With r²SCAN+rVV10, we obtain for SnGeSe2 [Pmc21] a formation energy from the elements of -0.34 eV atom⁻¹.